First-principles data

We ran rev-vdW-DF2 on r²SCAN+rVV10 geometries on the reaction P=O + H2O → P(OH)-OH of one molecule with one P=O bond in B- and P-doped silica glass with B:P:Si = 3:2:14 (simulated as Si28B6P4O75) (at one 1.46 Å P=O bond of the attacked PO4 unit, selected for low transition-state energy, the doubly bonded O bound to 1 P) (remark: the same calculation in r2SCAN+rVV10 missed its lab check on reaction energies; the glass is a bond-switching model; other bonds change too) and found that its energy of the product minus that of the free molecule plus the empty glass is 0.05 eV.

When the reaction MoH2(Cp)* → MoH(Cp)* + H* on Si-terminated hexagonal MoSi2(10-11) is calculated with optB88-vdW//rev-vdW-DF2 (remark: this method puts whole depositions too far uphill), the surface reaction energy ΔE, each adsorbate in its own cell is -0.25 eV.

We ran r²SCAN+rVV10 on the reaction MoCl5 → MoCl4* + Cl* at a full inhibitor layer of butanal (bound by butanal → C4H7O* + H*; 3.8 per nm²), less one molecule per cell, on bare C54-phase TiSi2(001) (slab cell with a surface area of 1.57 nm²) (remark: not checked against measurements; other bonds change too; the inhibitors move aside, over an unknown barrier; the slab has a lower form) and found that its energy of the adsorbed products relative to the separated reactants is -3.93 eV.

We ran RPBE//rev-vdW-DF2 on cyclo[C(CHCH2)CHCHCHCH]* + * → cyclo[C(CHCH)CHCHCHCH]* + H* over Ru(10-11) (remark: not checked against measurements) and found that its surface reaction energy ΔE, each adsorbate in its own cell is -0.22 eV.